Computed values

| crystal | symmetry | case | method | remark | result |
|---|---|---|---|---|---|
| orthorhombic Hf<sub>0.5</sub>Zr<sub>0.5</sub>O<sub>2</sub>(100) film on an amorphous Al<sub>2</sub>O<sub>3</sub> substrate | - | O atom (bonded to 2 Al at 1.77 to 1.93 Å and 1 Zr at 2.15 Å; 2.4 Å from the defect's centre; 1.0 Å into the amorphous Al2O3 from the interface) at interstitial H (charge -1; 2.3 Å into the amorphous Al2O3 from the interface) in a stack | PBEsol ΔSCF on HSE06 geometries | atoms' shifts narrowly missed their lab check; one small model of the interface; the alloy is an ordered stand-in; includes a wider rearrangement of the stack; atoms move off their sites | core-level O 1s binding-energy shift (relative to the same atom without the defect) -0.15 eV; initial-state part of the O 1s shift (relative to the same atom without the defect) -0.15 eV; final-state (screening) part of the O 1s shift (relative to the same atom without the defect) 0.00 eV |
| gas-phase ion-pair formation e⁻ + BEt2Cl → BEt2⁺ + Cl⁻ + e⁻ | - | - | ωB97M-V//ωB97X-D3(BJ) | not checked against measurements | thermochemical threshold energy at 0 K 7.60 eV |
| antipolar orthorhombic (Pbca) ZrO2 with Gd on 6.25% of the cation sites and compensating vacancies on 1.56% of the O sites | - | clamped to the polar phase's (111) plane at -1% biaxial strain, in its own lowest orientation, one quasi-random Zr30Gd2O63 cell | HSE06 on r²SCAN+rVV10 geometries | not checked against measurements; 4f levels left out | calculated band gap (counting any defect levels) 4.86 eV |
| gas-phase reaction Cd(NEtMe)2 → CdH(NEtMe) + MeN=CHMe | - | - | PBE0-D3(BJ) | - | magnitude of the transition state's imaginary frequency 835 cm-1; C-H distance in the transition state (breaking bond) 1.528 Å; Cd-N distance in the transition state (breaking bond) 2.281 Å; Cd-H distance in the transition state (forming bond) 1.876 Å |
| O vacancy with one H inside, in amorphous InZnO (cation ratio In:Zn = 5:1) | - | site-averaged | HISS + transition-state theory with r²SCAN prefactors | a learned potential made the glass; not checked against measurements; in r2SCAN it would probably ionise first at some sites | log10 of the lowest-barrier hop's rate per second (charge +1, from H on metal to a hydroxyl, at 100 °C) -4.5; log10 of the lowest-barrier hop's rate per second (charge +1, from H on metal to a hydroxyl, at 250 °C) 0.5; log10 of the lowest-barrier hop's rate per second (charge +1, from H on metal to a hydroxyl, at 400 °C) 3.4 |
| the aqueous conversion of [Cu(C5HF6O2)(H2O)2] (distorted tetrahedral, singlet, ligand bound by 2 carbonyl O) to [Cu(C5HF6O2)(H2O)] (T-shaped, singlet, ligand bound by 2 carbonyl O) | - | balanced by liquid water; ligand, in any protonation state: hexafluoroacetylacetonate | LC-ωPBE-D3(BJ)/SMD//B3LYP-D4 with no outer waters | not checked against measurements | standard Gibbs energy change at 25 °C -9.9 kJ/mol |
| MoOBr<sub>4</sub>(ads) → MoOBr<sub>3</sub>(ads) + Br(ads) on Si-terminated tetragonal MoSi<sub>2</sub>(112) | - | - | optB88-vdW//rev-vdW-DF2 | the same calculation in rev-vdW-DF2 missed its lab check; the surface itself rearranges; further bonds break past the saddle | activation barrier from the adsorbed reactant 0.21 eV |
| SnS<sub>2</sub> bilayer with antiparallel layers shifting laterally from AbC AcB to AbC BaC stacking order | - | under -4% biaxial strain, stacking listed bottom to top, anions in uppercase | LDA | not checked against measurements | lattice constant (fixed at the lone layer's with this strain) 3.474 Å; change in the electrostatic potential step (vacuum above minus below) -8.6 mV; switchable 2D polarization (half the magnitude of the change in the vertical dipole per area) 0.038 pC/m; sliding barrier 16.04 meV per unit cell; sliding barrier per area 1.535 meV/Å²; peak interlayer shear stress 392 MPa |
| decomposition of surface-bound AlCl<sub>2</sub> to surface-bound AlCl and chlorine adatom on W(110) | - | - | harmonic transition-state theory on optB88-vdW//rev-vdW-DF2 | the same calculation in rev-vdW-DF2 missed its lab check on barriers | log10 of the backward rate constant in s⁻¹ (300 °C, per site at unit coverages) 7.6 |
| Ru(0001) (clean surface) | - | surface Ru atom (bonded to 9 Ru, and to Ti of the adsorbate; level with the adsorbate-free surface's top heavy atom) beside the adsorbed product of the step TiCl4 → TiCl3* + Cl*, adsorption density 0.99 nm⁻² | r²SCAN ΔSCF on r²SCAN+rVV10 geometries | its lab check passed, but had no case like this; the product may have lower forms | core-level Ru 3d5/2 binding energy (from the Fermi level, calibrated to one measured line) 279.59 eV; core-level Ru 3d5/2 binding-energy shift (relative to the substrate's own line) -0.40 eV; initial-state part of the Ru 3d5/2 shift (relative to the substrate's own line) -0.66 eV; final-state (screening) part of the Ru 3d5/2 shift (relative to the substrate's own line) 0.26 eV |
| α-Al2O3 | R-3c | Sb on Al's site, neutral, 1e20 defects/cm³, 300 K, relaxation-time approximation | HSE06 (partly with r²SCAN force constants) + T-matrix and Boltzmann transport | the same calculation in r2SCAN missed its lab check; may not be converged in the phonon mesh | phonon frequency (below which 50% of the heat is carried) 5.0 THz; phonon mean free path (below which 50% of the heat is carried) 34 nm |
| atomic C adsorbed on Ni-terminated δ-Ni2Si(100) (axes b < a < c) | - | - | r²SCAN+rVV10//rev-vdW-DF2 | the same calculation in rev-vdW-DF2 missed its lab check | formation energy (against CH4(g) and H2(g)) 2.55 eV |
| beta-Ga<sub>2</sub>O<sub>3</sub> | - | C on the O site complexed with C on the O site, charge -1, spin 1/2, on the O site with 3 Ga at a mean 1.87 Å and the O site with 3 Ga at a mean 1.87 Å, about C2h symmetry, nucleus: O with 3 Ga at 1.83 to 1.96 Å, 3.18 Å from the atom with the most spin, mean of 4 alike | HSE06 | - | isotropic ¹⁷O hyperfine coupling a -0.68 MHz; axial ¹⁷O hyperfine coupling b (A∥ = a + 2b) -0.95 MHz; quadrupole coupling eQVzz/h of ¹⁷O 5.03 MHz; field-gradient asymmetry η 0.45; net spin on the atom (in its Voronoi cell) 0.005 electrons; net p spin on the atom (in its PAW sphere) 0.004 electrons |
| Ag | Fm-3m | substitutional O (O_Ag) in the off-centre configuration | r²SCAN | - | relaxation volume (216-site supercell) -2.8 Å³; distance from the defect atom to the nearest Ag atom 2.30 Å; displacement of the O defect atom from the center of its site 1.05 Å; Bader charge of the O defect atom -0.98 e |
| Ir(acac)(CO)<sub>2</sub> adsorbed on the Ir(211) surface | - | acac: acetylacetonate | detailed balance with unit sticking on RPBE//rev-vdW-DF2 | the same calculation in rev-vdW-DF2 missed its lab check on binding energies | log10 of the desorption rate constant in s⁻¹ (200 °C) -2.7; log10 of the desorption rate constant in s⁻¹ (300 °C) 0.9; log10 of the desorption rate constant in s⁻¹ (400 °C) 3.4 |
| gaseous SeMePh | - | - | PBE0-D3(BJ) | - | dipole moment 1.19 D; HOMO energy -5.90 eV; calculated HOMO-LUMO gap 5.54 eV; zero-point energy 337.3 kJ/mol; standard entropy at 298 K 372 J/(mol K); harmonic wavenumber of the strongest infrared band 753 cm-1 |